Calculated properties

Within revPBE, Se substituting for S (site 2 of 5) in a sheet of Hf2Zr3S10 (1 in 20) is found to have an ionization energy of 6.26 eV.
A neutral missing Ti atom in TiBeB [P-6m2] (24-atom supercell) was studied in PBE, where its mean outward shift of the defect site's first shell of neighbours equals -0.022 Å and its largest shift of a host atom equals 0.174 Å.
a NbTa2C3(001) slab [Immm] (slab thickness = 19.0 Å) was studied in PBE, where its density of states within about 0.2 eV of the Fermi level equals 0.387 states/eV per atom.
Within RPBE, an alpha-zirconium(10-10) slab (slab thickness = 11.0 Å) (remark: doubtful: it includes the strain energy of another functional's geometry) is found to have a surface energy of 1.53 J/m2. Measurements on Zr (α (hcp), P63/mmc) find a mean surface energy of 1.9 J/m².
Within PBEsol, Ti2SnO6 [C2] is found to have a lattice constant a of 9.860 Å, a lattice constant b of 5.559 Å and a lattice constant c of 6.161 Å.
Within PBE+D3(BJ), the neutral Hf self-interstitial in Sn2HfS5Se [P3m1] (36-atom supercell) (remark: doubtful) is found to have a net spin moment of the cell of 0.300 μB and a largest spin moment on one atom of 0.032 μB.
Within PBEsol, the (11-20) surface of wurtzite ZnSe [P63mc] (4.0 Å film) is found to have an ionization energy of 6.02 eV. As measured, ZnSe (phase not stated) has an ionisation energy of 6.82 eV (photothreshold).
Sc4InN5 [R-3m] was studied in r²SCAN, where its energy of formation equals -1.75 eV/atom.